DFT results

compound	symmetry	case	functional	result	experiment
FePtP₆	Pn3̄	-	r²SCAN	density 5.89 g/cm³; energy above competing phases -7 meV/atom; cohesive energy 4.36 eV/atom	-
Ga₂Mo₃O₁₂ (gallium molybdate)	P2₁/c	-	r2SCAN+U	density 3.87 g/cm³; energy above competing phases -2 meV/atom	-
ScPt₇	Cmmm	-	r²SCAN	density 18.87 g/cm³; energy above competing phases 1 meV/atom; cohesive energy 6.05 eV/atom; states at Fermi level 0.91 per eV per atom	-
Cs₃VSe₄	Pnma	-	r2SCAN+rVV10	density 4.30 g/cm³; energy above competing phases -71 meV/atom; cohesive energy 3.59 eV/atom	-
CuBe₂AlS₄	I4̄	-	r²SCAN	density 3.02 g/cm³; energy above competing phases 17 meV/atom; cohesive energy 4.44 eV/atom	-
Gd2BeB2O7	P-421m	-	r²SCAN	density 6.34 g/cm³; energy above competing phases 25 meV/atom; cohesive energy 6.91 eV/atom	-
Ag₃CrF₆	R3̄	-	r²SCAN	density 5.90 g/cm³; cohesive energy 3.70 eV/atom	-
NaSiB6	Cmce	-	r2SCAN+rVV10	density 2.59 g/cm³; energy above competing phases 10 meV/atom; cohesive energy 5.55 eV/atom	-
Sr₂RhSn	Amm2	-	r²SCAN	density 5.30 g/cm³; energy above competing phases 127 meV/atom; cohesive energy 3.59 eV/atom; states at Fermi level 0.62 per eV per atom	-
ThCoGa	P4/nmm	-	r²SCAN	density 9.81 g/cm³; energy above competing phases 43 meV/atom; cohesive energy 4.93 eV/atom; states at Fermi level 0.38 per eV per atom	-
BaLuCuS₃	Cmcm	-	r²SCAN	density 5.83 g/cm³; cohesive energy 5.14 eV/atom	-
InCrNbO₇	P3̄	-	r2SCAN+rVV10	density 4.65 g/cm³; energy above competing phases 64 meV/atom; cohesive energy 5.47 eV/atom	-
CaRhO₃	Pbam	-	r²SCAN	density 5.62 g/cm³; energy above competing phases 108 meV/atom; cohesive energy 5.02 eV/atom; states at Fermi level 0.40 per eV per atom	-
NaLi₃MoO₅	P1̄	-	r2SCAN+U	density 3.64 g/cm³; energy above competing phases 40 meV/atom	-
NaCu3Ge4O12	Im-3	-	r²SCAN	density 6.26 g/cm³; energy above competing phases 60 meV/atom; cohesive energy 4.55 eV/atom; states at Fermi level 0.70 per eV per atom	-
NaLa₂Th₂Pa	P3̄m1	-	r²SCAN	density 8.38 g/cm³; energy above competing phases 91 meV/atom; cohesive energy 4.44 eV/atom; states at Fermi level 1.10 per eV per atom	-
Y2ScSi2	Immm	-	r²SCAN	density 4.12 g/cm³; energy above competing phases 47 meV/atom; cohesive energy 5.10 eV/atom; states at Fermi level 0.44 per eV per atom	-
Li₃FeN₂ (lithium iron nitride)	Ibam	-	r²SCAN	density 3.16 g/cm³; energy above competing phases -75 meV/atom; cohesive energy 3.73 eV/atom	-
La₄C	Pm3̄m	spin-paired calculation	r²SCAN	density 6.12 g/cm³; cohesive energy 4.62 eV/atom; states at Fermi level 1.641 per eV per atom	-
CsLi₃Si₄O₁₀	C2/m	-	r2SCAN+rVV10	density 2.86 g/cm³; energy above competing phases 3 meV/atom; cohesive energy 5.82 eV/atom	-
Er₂RhSi₃	C222₁	-	r2SCAN+rVV10	density 7.74 g/cm³; energy above competing phases 53 meV/atom; states at Fermi level 0.45 per eV per atom	-
AgNbO₃ (silver niobate)	Pbcm	-	r²SCAN	density 6.75 g/cm³; energy above competing phases 15 meV/atom; cohesive energy 5.64 eV/atom	AgNbO3 (perovskite type): density 6.782 g/cm³ (X-ray cell volume)
Ta₃SbO₉	Pnma	-	r²SCAN	density 8.39 g/cm³; energy above competing phases 51 meV/atom; cohesive energy 6.73 eV/atom	-
Rh₇PdZn₆Te	P4mm	-	r²SCAN	density 10.35 g/cm³; cohesive energy 3.95 eV/atom; states at Fermi level 0.408 per eV per atom	-
TiNiPt₃Zn₃	Pm	-	r²SCAN	density 13.17 g/cm³; energy above competing phases 88 meV/atom; cohesive energy 4.44 eV/atom; states at Fermi level 0.40 per eV per atom	-
Li2MnTiO4	P4122	-	r2SCAN+U	density 3.91 g/cm³	-
Hg₂Mo₂O₇	P1̄	-	r2SCAN+rVV10	density 7.31 g/cm³; energy above competing phases -10 meV/atom; cohesive energy 4.70 eV/atom	-
Mg₂Zn	I4/mcm	-	r²SCAN	density 3.25 g/cm³; energy above competing phases 5 meV/atom; cohesive energy 1.71 eV/atom; states at Fermi level 0.37 per eV per atom	-
MgB₃₆N₃₆	P3̄m1	-	r2SCAN+rVV10	density 1.88 g/cm³; energy above competing phases 35 meV/atom; cohesive energy 6.85 eV/atom	-
BaSrGaSbO6	F-43m	-	r2SCAN+rVV10	density 6.78 g/cm³; energy above competing phases 11 meV/atom; cohesive energy 5.23 eV/atom	-
PtZn3	P63/mmc	-	r²SCAN	density 11.61 g/cm³; energy above competing phases 38 meV/atom; cohesive energy 2.93 eV/atom; states at Fermi level 0.30 per eV per atom	-
DySF (dysprosium fluorosulfide)	P4/nmm	-	r²SCAN	density 7.37 g/cm³; energy above competing phases -23 meV/atom	density 7.31 g/cm³ (tetragonal PbFCl type, X-ray density)